Simulation summary

Calculations on CdMg5S6 (P31m, no. 157) with DFT (r2SCAN) yield a density-of-states mass of the electrons of 0.29 mₑ, a density-of-states mass of the holes of 3.07 mₑ, an electrons' least distance to the next band, among the states near their edge of 1.33 eV, an electron mass in the lightest direction of 0.29 mₑ, an electron mass in the heaviest direction of 0.29 mₑ and a distance from the electrons' edge to the other spin's of 0.00 eV.
Calculations on Sr on the Zr site in ordered Zr0.75Ti0.25O2 (I-42m, no. 121) with r2SCAN, against HSE06's band edges yield a defect's acceptor level, above the valence-band top of 0.86 eV, a defect's deepest level, from the nearer band edge of 0.86 eV, a peak of the defect's emission of 3.27 eV and a defect's classical barrier to capture of 2.27 eV.